Simulation summary

When Ta2Te3 in P2_1/m is calculated with PET-OMat-S (machine-learned potential) (remark: doubtful: it relaxed to a cell whose proportions differ from the given one's by over 8%), the Debye temperature derived from elastic moduli is 127.9 K.
We ran GGA-PBEsol on Cu2RhFe in I-4m2 (remark: without LO-TO splitting) and found that its ω_max(Γ) is 254 1/cm.
We ran r²SCAN on a neutral Mo vacancy (next to 2 C and 1 N) in Ru2Mo2CN in Pm (periodic cell with 36 atoms) and found that its density of states within about 0.4 eV of the Fermi energy is 0.622 states/eV per atom.
When a slab cut parallel to the (11-20) plane of BiZrHfSb (ca. 10 Å thick) is calculated with GGA-PBEsol, the a is 7.113 Å, the unit-cell edge length b is 13.51 Å, the mean NN distance is 2.814 Å and the thickness between the outermost atoms is 8.766 Å.
When Br on the Te site in InAgTe2 in I-42d (substituted fraction x = 1/16) is calculated with GGA-PBEsol, the energy of substitution is 0.21 eV.
We ran optB88-vdW on the (010) surface of Rb2CuTaSe4 in Fddd (10.4 Å film) and found that its ionization potential is 4.47 eV.
We ran TASK on Ca2MgSbBi in Cmc2_1 and found that its harmonic average of the effective mass of holes over crystal directions is 0.276 m₀.
We ran r²SCAN on Hf2VSe6 in P-31m and found that its total magnetic moment per atom is 0.13 Bohr magnetons per atom.
We ran HSE12s on the (010) surface plane of Ga5NiPdSr in Imm2 (17.8 Å slab) and found that its calculated bandgap energy is 0.00 eV.
When a neutral Si vacancy (site 3 of 7) in GeSi11 in R3 (48-atom cell, Si-rich) is calculated with r²SCAN, the energy of formation is 3.94 eV.
We ran GGA-PBEsol on the (100) surface of Zr2RhAu6 in C2/m (12.0 Å film) and found that its density of states within about 0.2 eV of the Fermi energy is 0.651 states/eV per atom.
We ran HSE06 on the (100) surface plane of Ga3IrCa in I4mm (4.2 Å slab) (remark: doubtful: it includes the strain energy of another functional's geometry) and found that its surface energy per unit area is 0.96 J/m².
When the (11-20) surface of La2Rh in R-3m (10.6 Å film) is calculated with GGA-PBEsol, the density of states within about 0.2 eV of the Fermi energy is 1.056 states/eV per atom.
When HgZn3Pd4La2 in C222 is calculated with r²SCAN, the Hg–neighbour distance averaged over the 8 closest atoms is 2.830 Å.
We ran AM05 on Ge on the Si site in andalusite (Al2SiO5) (substituted fraction x = 1/4) (remark: doubtful: it includes the strain energy of another functional's geometry) and found that its energy of substitution is 3.84 eV.
We ran HSEsol on Ni on the Ru site (next to 4 Al, 1 Pt, 5 Ru and 4 Ti) in Al3Pt2Ru2Ti in P4mm (substituted fraction x = 1/8) and found that its density of states within about 0.4 eV of the Fermi energy is 0.209 states/eV per atom.